Computed values

Crystal; Space group; Method; Remark; Energy of mixing from CdTe and HgTe in the F-43m structure [meV/atom]
CdHgTe2; P-4m2; PBEsol+D3; doubtful: it includes the strain energy of another functional's geometry; 5.128